DFT results

According to r²SCAN, LiRh(SO4)2 (space group C2/m) has a sulfur electric field gradient (V_zz) of -2.76 ×10²¹ V/m², a quadrupole asymmetry parameter for sulfur of 0.23, a magnitude of the S quadrupole coupling constant of 4.64 MHz and a highest-frequency S NQR line of 2.34 MHz. According to r2SCAN+rVV10, C6H12Ga4O18P6 (space group P-1) has a Bader partial charge averaged over Ga sites of 2.09 e, a Bader partial charge averaged over H sites of 0.06 e, a Bader partial charge averaged over C sites of -0.69 e, a Bader partial charge averaged over P sites of 3.69 e and a Bader partial charge averaged over O sites of -1.51 e.